When ZrO$_{2}$ in space group Pca2₁ (No. 29) (epitaxial constraint: polar phase (011), biaxial strain +1%, orientation chosen by lowest energy for this phase) is calculated with DFT (PBEsol) (remark: not checked against measurements), the energy relative to the polar orthorhombic Pca2_1 film is 0.0 meV per formula unit. When PtCoO2 (R-3m) (delafossite structure, in tension along [10-10], other stresses relaxed) is calculated with r2SCAN meta-GGA (remark: this method missed its lab check), the theoretical tensile strength, taken at the first true-stress peak is 37.7 GPa and the σ$_{ideal}$/E is 0.124. We ran HSE06 ΔSCF on a Si atom (bonded to 2 O at 1.64 to 1.66 Å, 1 N at 1.80 Å and 1 Si at 2.58 Å; 1.5 Å from the defect's centre; 2.6 Å into the amorphous SiO2 from the interface at the Si face (0001) of 4H-SiC) at an O vacancy (charge 0; 3.9 Å into the amorphous SiO2 from the interface at the Si face (0001) of 4H-SiC) in a stack of 4H-SiC with a nitrided SiO$_{2}$ dielectric on its polar faces (remark: atoms' shifts narrowly missed their lab check; one small model of the interface; the frozen core made Si's shifts 12% too large in test molecules) and found that its Si 2p binding energy shift with respect to the same atom without the defect is -0.68 eV. We ran optB88-vdW//rev-vdW-DF2 on the reaction Mo(CH2CHCH2)Cp(CO)2* → MoCp(CO)2* + CH2CHCH2* on Mo(321) precovered with 1.8 CH2CHCH2 per nm² (slab cell with a surface area of 1.67 nm²) (remark: the same calculation in rev-vdW-DF2 missed its lab check on clean surfaces' barriers; the barrier may be far too high, as the path may not begin at the reactant's lowest pose; the layer rearranges into a higher form than its reference, and a lower one may exist; the search may have missed a lower arrangement of the layer; the clean surface was searched harder than the layer; the saddle is mainly another motion than the bond's breaking; the clean surface's value is doubtful; it binds differently on the clean surface) and found that its TS energy shift, covered minus clean surface, gas-referenced is 0.90 eV. When the reaction PHC(CH3)3* → PH* + H* + CH2C(CH3)2(g) (β-hydride elimination; the group's β H atom goes to a surface As atom that is three or more bonds from its site) at two bonded surface atoms (Ga-PHC(CH3)3 and As-H) on otherwise clean GaAs(110) surface (in-plane supercell area 1.35 nm²) is calculated with rev-vdW-DF2//r²SCAN+rVV10 (remark: not checked against measurements; a higher saddle may lie on the way), the forward activation energy, maximum minimum-to-transition-state rise is 2.17 eV and the E$_{a}$,rev (from an intermediate) is 1.19 eV. We ran rev-vdW-DF2 on the reaction Ti(C6H6)2(g) + Si2H6(g) → TiSi2(s) + C6H6(g) + 3 C2H2(g) + 3 H2(g) (remark: this method missed its lab check, putting depositions too far uphill) and found that its ΔE$_{el}$ for the reaction is 5.08 eV, its ΔG at 200 °C with each gas at 1 bar is 1.43 eV, its ΔG at 300 °C with each gas at 1 bar is 0.74 eV and its ΔG at 400 °C with each gas at 1 bar is 0.05 eV. We ran HSE06 on r²SCAN geometries on a Zn atom (with a share of the trapped electrons; neighbours O at 1.97, 2.02 and 2.22 Å; nearest metal Ga at 2.44 Å; 2.02 Å from the defect) at an O vacancy with one H 2.4 Å away (charge -1; as H on metal; the missing O was bonded to 3 Ga; the metals nearest to the vacant site are Ga at 1.4 Å, Zn at 2.0 Å, Ga at 2.3 Å, Zn at 3.0 Å and Ga at 3.2 Å) in amorphous mixed oxide of indium, gallium and zinc in the atomic proportions 1:2:1 (remark: such values missed their lab check; a learned potential made the glass; metals trap two of the electrons, and in HSE06 such forms are almost never as stable as charge +1; the sign means little, as η is near 1) and found that its ⁶⁷Zn quadrupolar coupling constant C_Q is -29.5 MHz and its asymmetry parameter η of the electric field gradient tensor is 0.88. We ran HSE06 (relaxed in HSE06) on O at an interstitial site in amorphous In-Ga-Zn oxide (In:Ga:Zn = 2:1:2 at. ratio) (where the defect of charge 0 is a peroxide species, first O coordinated to Ga at 1.88 Å and In at 2.24 Å, second to In at 2.19 and 2.24 Å, E$_{F}$ at the bottom of the conduction band, with respect to 1/2 O$_{2}$) (remark: a learned potential made the glass; not checked against measurements, and a related check on crystals missed; one site in one model; includes a lasting rearrangement of the glass; a lower form of another sort isn't counted) and found that its formation energy in charge state -1 is 0.60 eV.